DFT results

Q: What does B3LYP-D4/C-PCM give for the second transition state in the aqueous cleavage of the Si-Ge bond of Si(OSiH3)3-GeH3 (a cluster model of SiGe under its native oxide) by HF2⁻ (3 further explicit waters, etchant at 1 mol/L, associative path; at this point: Si-Ge breaks)?
A: The r(Si–Ge_leaving) is 2.759 Å and the magnitude of the imaginary vibrational frequency is 120 cm⁻¹.

Q: What does rev-vdW-DF2 give for an ordered monolayer of the sulfonic acid C10H5F17O3S (R-SO3H → RSO3* + H*, R = 1H,1H,2H,2H-perfluorodecyl, H* on a surface anion) on bare Cu2O(111) (1.61 molecules per nm², 1 per cell) (remark: a non-stoichiometric surface may be more stable; includes a rearrangement of the surface)?
A: The number of gauche defects in the tails is 0 per cell, the mean molecule–substrate bond count is 1 per molecule and the adsorbate–surface O–Cu bond length is 1.86 Å.

Task: estimate the GGA-PBEsol result for wurtzite ZnO with 8.33% Sr on the cation sublattice (fully relaxed, single Zn$_{44}$Sr$_{4}$O$_{48}$ SQS) (remark: the same calculation in r2SCAN+rVV10 missed its lab check).
Answer: high-frequency dielectric constant perpendicular to the c axis 4.95 and high-frequency dielectric constant parallel to the c axis 5.02

Task: estimate the rev-vdW-DF2//r²SCAN+rVV10 result for the reaction N-H* + Mo(C6H6)2 → N-Mo(C6H6)(C6H6·H)* on β-Si$_{3}$N$_{4}$(0001) with surface group densities of 6.0 nm⁻² (OH) and 6.0 nm⁻² (NH) (1.50 nm² supercell) (remark: r2SCAN+rVV10 missed its lab check on barriers; a higher saddle may lie on the way; a lower path may exist; from a constrained structure, not a true saddle; its electronic state is in doubt; the path was followed in a higher electronic state; the saddle may be that of another motion; the slab has a lower form).
Answer: barrier height measured from the adsorbed state 2.97 eV

Task: estimate the LC-ωPBE-D3(BJ)/SMD//B3LYP-D4 result for the aqueous cleavage of the Si-O bond of Si((CH2)3NH2)(OH)2-OSiH3 (a cluster model of a low-k film or a silane's monolayer) by HF (with 3 extra explicit water molecules and 1 M etchant, via an associative route) (remark: this method missed its lab check).
Answer: ΔG‡ at 25 °C (maximum rise in G from the reactants or any prior minimum) 58.0 kJ/mol and log10(k$_{Eyring}$/s⁻¹) per bond at 25 °C with 1 mol/L etchant 2.6

Q: What does optB88-vdW//rev-vdW-DF2 give for CH2NCCH adsorbed on Ru(10-11) (remark: the same calculation in rev-vdW-DF2 missed its lab check)?
A: The E$_{ad}$ (negative = bound) is -4.37 eV and the formation energy referenced to gas-phase CH$_{4}$, NH$_{3}$ and H$_{2}$ is 2.75 eV.

Task: estimate the r²SCAN+rVV10 result for rutile TiO$_{2}$ with 2 La_Ti and 1 V_O per 8-f.u. cell ((101) epilayer commensurately strained on MoO$_{2}$, most stable atomic arrangement identified, sp. gr. P1) (remark: not checked against measurements; the rutile cell is probably only metastable; the rutile cell is partly reconstructed; for one orientation of the dopants).
Answer: energy of the strained cell relative to the stress-free cell 58.3 meV per formula unit, ½(σ$_{11}$ + σ$_{22}$) in the film plane (positive when tensile) -6.2 GPa, imposed in-plane lattice strain via the basal cell edge (+ = tensile) -2.82 % and imposed in-plane lattice strain via the c-axis length (+ = tensile) -9.96 %

Task: estimate the scalar-relativistic Hartree-Fock result for an isolated Co⁰–Se⁰ atom pair (lowest electronic state found, head-on collision, vs. center-of-mass energy) (remark: not checked against measurements).
Answer: distance of closest approach at 1000 eV 0.564 Å and distance of closest approach at 3000 eV 0.3927 Å

Q: What does harmonic transition-state theory on RPBE//rev-vdW-DF2 give for the elementary step RhCl(PF3)2* + Al* → Rh(PF3)2* + AlCl* on Rh(111) (remark: a lower minimum than the products' lies just after the saddle)?
A: The log10 k$_{b}$ (s⁻¹ per site, unit coverages) at 300 °C is 0.6.

Q: What does transition-state theory on HSE06-D3(BJ)//r²SCAN+rVV10 give for tricarbonyl(trimethylenemethane)ruthenium adsorbed on a full inhibitor layer of benzotriazole (bound by benzotriazole + OH* → C6H4N3* + H2O; 2.1 per nm²), less one molecule per cell, on amorphous SiO$_{2}$ with 4.1 OH/nm² (1.45 nm² supercell, gas pressure 10 Pa) (remark: not checked against measurements; one patch of a glass that a learned potential made; the reference layer relaxed to a lower form; the slab has a lower form; with estimated vibrations)?
A: The log10 of the equilibrium fractional coverage of the molecular (non-dissociated) precursor state at 250 °C, ignoring its reactions is -7.0.

Q: What does r²SCAN + transition-state theory with a kT/h prefactor give for a near-interface Si dangling bond backed by three N, Si$_{3}$N$_{4}$ on the polar faces of Al$_{0.25}$Ga$_{0.75}$N (5.1 Å into the amorphous Si3N4 from interface 2, the N face, (000-1), of Al0.25Ga0.75N against Si3N4, total charge +1, reaction: Si-H + H on an anion → bare Si + H2) (remark: one path at one site in one model; the H2 is bound to the site; not checked against measurements)?
A: The zero-point-corrected log10 of the reverse reaction rate in s⁻¹ at 125 °C is 5.2 and the zero-point-corrected log10 of the reverse reaction rate in s⁻¹ at 400 °C is 8.6.

Q: What does HSE06 on r²SCAN geometries give for a Zn atom (bonded to 4 O; 3.66 Å from the defect) at interstitial H (charge -1; as H on metal; nearest metals Zn at 1.7 Å, In at 2.0 Å, Ga at 2.4 Å, Zn at 3.0 Å and Ga at 3.1 Å) in a-InGaZnO$_{4}$ model prepared by cooling at 3 K/ps (remark: such values missed their lab check; a learned potential made the glass; usually not the lowest form at this charge)?
A: The QCC C_Q for Zn-67 is 27.5 MHz.